Computed values

When 4H-SiC:N (P63mc, 0.781% of Si sites, [N] = 3.8×10²⁰ cm⁻³) (periodic array of neutral dopants, site beside 4 C (quasi-cubic), at the undoped r2SCAN lattice, site symmetry m, no spin-orbit coupling) is calculated with TASK on r2SCAN geometries (remark: not checked against measurements; another form is close in energy, and other methods may prefer it), the calculated average majority-spin N p-level energy in the gap above the valence-band edge is 1.05 eV, the calculated lowest energy of the majority-spin N p-like state in the forbidden gap, measured from the valence-band maximum is 0.93 eV, the calculated E_top of the majority-spin N p gap level − E_VBM is 1.12 eV, the occupation of the majority-spin N-p level between the VBM and CBM is 100 % and the share on N of the majority-spin N p level in the gap is 34 %.